Simulation summary

We ran r2SCAN+rVV10 on V$_{3}$S$_{2}$ [I4/mmm] (1.5 GPa) and found that its N(E) within ~0.2 eV of E$_{F}$ is 0.661 states/eV per atom.
We ran r2SCAN+D3(BJ) on PdO2 [P63mc] (+1.5% biaxial strain in the (0001) plane) and found that its energy relative to the unstrained structure is 5.777 meV/atom and its average in-plane normal stress (+ tensile, − compressive) is 5.535 GPa.
When CaLaZn$_{2}$As$_{2}$ [P$\bar{3}$m1] is calculated with r²SCAN, the cell volume per atom is 22.5 Å³/atom.
We ran BEEF-vdW on Y$_{3}$ScO [Pm$\bar{3}$m] and found that its lowest optical-branch frequency at the BZ center (negative for an imaginary mode) is 137.3 cm-1.
In the lab, Ti0.25Nb0.75 (alloy, Im-3m) shows a Debye temperature of 254 K (calorimetric, low-temperature specific heat). We ran PET-OMAD-S (machine-learned potential) on TiNb$_{3}$ [Fm$\bar{3}$m] and found that its speed of sound (longitudinal, polycrystalline) is 4.450 km/s, its S-wave velocity of the polycrystalline material is 1.494 km/s and its θ$_{D}$^el is 196.0 K.
We ran PBEsol on YCuP$_{2}$ [I$\bar{4}$m2] and found that its formation energy from the elements is -0.88 eV atom⁻¹.
We ran HISS on Cu2CdSnSSe3 [Cm] (+1% uniaxial strain along [010]) and found that its cell volume per atom is 23.7 Å³/atom.
When Mg2WPt3 [P4/mmm] is calculated with PBEsol, the C33 is 255.4 GPa, the C44 is 99.02 GPa, the free-carrier plasma energy averaged over all directions is 5.644 eV, the intraband plasma energy for polarisation parallel to the basal plane is 6.142 eV, the Drude ħω_p (c-axis component) is 4.483 eV and the orientationally averaged ρλ figure of merit is 12.43 10⁻¹⁶ Ω m².